Computed values

DFT (PBEsol) predicts that TiNi6Pt4ZnAl8 (I4/mmm) has an average volume per atom of 12.8 Å3/atom.

DFT (PBEsol) predicts that Ca₂NiSi₃ (Fmmm, orthorhombic) has an average volume per atom of 19.4 Å3/atom.